Calculated properties

At the r2SCAN level, diffusion of Ru along the Rh(111)–α-Al2O3(0001) coincidence boundary, Al2O3 being Al-terminated (3:1 coincidence cell, rotation angle 30°, Al2O3 strained by -2.2% and -2.2%) (remark: this method missed its lab check; an idealized interface; not relaxed in its magnetic state; the cell's two interfaces act on each other across the thin layer) shows an energy of substitutional Ru paired with an Rh-site vacancy, relative to the lowest-energy Ru state there of 1.04 eV.